compound	space group	theory	remark	result
Ce2MnO4	Fd-3m	r²SCAN+U	-	volume 16.7 Å³ per atom
ordered Ge₀.₇₅Si₀.₂₅O₂	P3₂21, no. 154	r²SCAN	-	gap slope with pressure 44.8 meV/GPa; theoretical gap slope with log volume -1.86 eV; theoretical least direct gap slope with log volume -1.70 eV; hydrostatic bulk modulus 41.5 GPa
Bi₂Au₃Sb₂	C2/m, no. 12	r²SCAN+rVV10	-	volume 25.8 Å³ per atom
C₁₅H₂₂O₃	P1, no. 1	r²SCAN+rVV10	-	elastic constant (C44) 4.6 GPa; elastic constant (C55) 6.9 GPa; elastic constant (C66) 9.6 GPa; elastic constant (C14) 0.1 GPa; elastic constant (C15) -2.8 GPa; elastic constant (C16) 0.3 GPa
BaSrTe2	R-3m	r²SCAN+rVV10	-	distance to the next valence band 0.00 eV
Mg₅Ca₃	Cmmm, no. 65	r²SCAN	-	permittivity at 633 nm (ε1) -11; permittivity at 633 nm (ε2) 9.5
NpCl₃F	C2/m, no. 12	r²SCAN+rVV10	-	electrons per atom (filled shells, F 2p) 5.3; band centre from the valence band top (filled shells, F 2p) -4.24 eV
Rh₂ReTi₃	P4/mmm, no. 123	r²SCAN	-	states at the Fermi level 0.58 per eV per atom
α-alumina	R-3c, no. 167	r²SCAN	-	electron mass (in the ab plane) 0.39 m_e; electron mass (along c) 0.42 m_e
Ni₂Si₃	P6₃/mmc, no. 194	r²SCAN	-	interband ε2 (3 eV) 20; interband ε2 (5 eV) 13
UZnPbO₅	C2/c, no. 15	r²SCAN shifted to the HSE06 gap	-	onset of direct absorption at 1 per μm 3.97 eV; theoretical onset above band gap 0.36 eV; onset of direct absorption at 10 per μm 4.49 eV; direct absorption at 589 nm 0.00 per μm; efficiency of an ideal solar cell 0.5 μm thick by direct absorption 0.4 %
VScO₃	R-3, no. 148	r²SCAN+U	-	field gradient Vzz (Sc) 2.04 ×10²¹ V/m²; field gradient's asymmetry (Sc) 0.00; quadrupole coupling size (Sc) 10.8 MHz; highest NQR line (Sc) 2.32 MHz; field gradient Vzz (V) 8.26 ×10²¹ V/m²; field gradient's asymmetry (V) 0.00
IrRh₂Nb	P4/mmm, no. 123	r²SCAN	-	colour CIELAB (L*) 84; colour CIELAB (a*) 1; colour CIELAB (b*) -3; colour CIELAB (C*) 3
K2TeO4	Fddd	r²SCAN shifted to the HSE06 gap	-	onset of direct absorption at 1 per μm 5.03 eV; theoretical onset above band gap 0.33 eV; onset of direct absorption at 10 per μm 5.44 eV; direct absorption at 589 nm 0.00 per μm; efficiency of an ideal solar cell 0.5 μm thick by direct absorption 0.0 %
Cu₃AsO₄	P-43m, no. 215	r²SCAN	-	field gradient's asymmetry (O) 0.00; quadrupole coupling size (O) 7.40 MHz; highest NQR line (O) 2.22 MHz
MnV₅	Cmmm, no. 65	r²SCAN	-	nearest neighbours (V–V) 2.55 Å; nearest neighbours (V–Mn) 2.56 Å
Cu₄Pd₁₅Sc	P4/mmm, no. 123	r²SCAN	-	mean Bader charge (Sc) 1.67 e; mean Bader charge (Pd) -0.19 e; mean Bader charge (Cu) 0.31 e
LaNi12B6	Cmc21	r²SCAN	-	formation energy -0.41 eV per atom
CdTcO4Br	C2/m	r²SCAN with spin–orbit coupling	-	valence spin splitting 0.00 meV; valence spin splitting coefficient α 0.00 eV Å; conduction spin splitting 0.00 meV; conduction spin splitting coefficient α 0.00 eV Å
Ag₂Mg₂Ba	I4/mmm, no. 139	r²SCAN	-	volume 27.4 Å³ per atom
C₁₄H₁₂InN₅O₈	Aea2, no. 41	r²SCAN with spin–orbit coupling	-	valence spin splitting 0.00 meV; conduction spin splitting 0.00 meV
UOICl	R3m, no. 160	r²SCAN+rVV10	-	quadrupole coupling size (I) 243 MHz; highest NQR line (I) 72.0 MHz; field gradient Vzz (Cl) 3.01 ×10²¹ V/m²; field gradient's asymmetry (Cl) 0.14; quadrupole coupling size (Cl) 5.95 MHz; highest NQR line (Cl) 2.98 MHz
Ga₈Ir₃Tb₃	Immm, no. 71	r²SCAN	-	mean Bader basin volume (Tb) 16.8 Å³; mean Bader basin volume (Ir) 21.4 Å³; mean Bader basin volume (Ga) 17.1 Å³
MoTi₃Sr₆O₁₄	Pmm2, no. 25	r²SCAN+U	metallic, and in good metals electrons carry most of the heat	bulk over shear modulus 1.73; longitudinal sound speed 7.25 km/s; transverse sound speed 4.15 km/s; mean sound speed 4.61 km/s; Debye temperature 581 K; minimum lattice thermal conductivity 1.6 W/(m K)
NaCeCl4	P-1	r²SCAN+U	-	distance to the next valence band of its spin 0.06 eV; distance to the valence top of the other spin 1.82 eV
ZnAgTi₄	P4/mmm, no. 123	r²SCAN	-	nearest neighbours (Ti–Zn) 2.74 Å; nearest neighbours (Ti–Ti) 2.80 Å; nearest neighbours (Ti–Ag) 2.90 Å
BiLa₂F₁₁	Ibam, no. 72	r²SCAN	-	distance to the next valence band 0.00 eV
RhRu₂	C2/m, no. 12	r²SCAN	-	shear modulus 166 GPa; Young's modulus 424 GPa; Poisson ratio 0.28; density 12.5 g/cm³; hydrostatic bulk modulus 319 GPa; universal anisotropy index 0.19
NH4Sn(SO4)F	P21/c	r²SCAN+rVV10	-	mean electron effective mass 1.10 electron masses
BiTm₂Rb₃S₆	C2/m, no. 12	r²SCAN+rVV10	-	mean electron effective mass 0.65 electron masses
TlHgO(PO4)	C2/c	r²SCAN shifted to the HSE06 gap	-	refractive index at long wavelengths 1.96; electronic permittivity 3.83; refractive index at 589 nm 2.02; birefringence at long wavelengths 0.186; birefringence at 589 nm 0.197; onset of direct absorption at 1 per μm 3.10 eV
AgTl₂Br₃Cl	Amm2, no. 38	r²SCAN+rVV10	-	net magnetic moment 0.00 μB per atom